First-principles data

Q: What does PBE+D3(BJ) give for an ultrathin sheet of Bi1 Sb3 Te6 in Cm (1 monolayer)?
A: The IP is 5.0 eV.